First-principles data

Co4NiSi10 (space group R-3m), -4.5% biaxial strain in the (10-10) plane; PBE; strain normal to the (10-10) plane 4.322 %
AlBN2 (space group P-3m1), at 1.5 GPa; PBE+D3(BJ); change in volume -5.172 %
Li2Pt intermetallic (space group P6_3/mmc, No. 194); rSCAN; computed band gap 0.00 eV
AgAu6Mg5 intermetallic (space group P3m1, No. 156), lattice fixed to that of AgAu6In5; PBEsol; mean distance to the nearest neighbour 2.830 Å; mean distance from the Mg site to its 12 nearest neighbours 3.106 Å